Calculated properties

HfTiO4 in P21/c, (001) surface, 10.4 Å film by WC (remark: doubtful: it includes the strain energy of another functional's geometry) -> surface energy 1.3 J/m2
ZnMg₃O₄ (11-20) surface in R-3m, 7.5 Å thin film by MACE-MPA-0+D3(BJ) (machine-learned potential) -> surface energy 2.4 J/m2
Ti₄ZrHfN₆ (100) surface in C2/m, 4.6 Å thin film by MACE-MPA-0 (machine-learned potential) -> surface energy 2.7 J/m2
ZrTi3N4 in C2/m, (010) surface, 4.6 Å film by r²SCAN+D3(BJ) (remark: doubtful: it includes the strain energy of another functional's geometry) -> surface energy 3.4 J/m2
Ni₂B (100) surface in I4/mcm, 5.0 Å thin film by LDA (remark: doubtful: it includes the strain energy of another functional's geometry) -> surface energy 3.2 J/m2
RuCoAl in Cmcm, (001) surface, 4.2 Å film by PET-OMat-S (machine-learned potential) -> surface energy 1.7 J/m2
Ru (10-10) surface, 7.0 Å thin film by optB88-vdW -> surface energy 3.2 J/m2
Ti₂Hf (11-20) surface in P-6m2, 11.6 Å thin film by PW91 (remark: doubtful: it includes the strain energy of another functional's geometry) -> surface energy 2.0 J/m2